Calculated properties

MnHgSSe in P3m1, (11-20) surface, 8.3 Å film by DFT (PBE) => total magnetic moment per atom 1.2 μB/atom